{"compound": "Pt5NiPdSi2", "space_group": "I-4m2, no. 119", "method": "DFT-HSE06", "density of states within about 0.2 eV of the Fermi energy [states/eV per atom]": 0.401}
{"compound": "La2Au3Al4Ge", "space_group": "P-4m2, no. 115", "system": "-3% uniaxial strain along [100], other dimensions held", "method": "DFT-HSE06", "density of states within about 0.2 eV of the Fermi energy [states/eV per atom]": 0.297, "strain energy [meV atom⁻¹]": 9.055, "longitudinal stress in uniaxial tension (+) or compression (−) [GPa]": -4.960}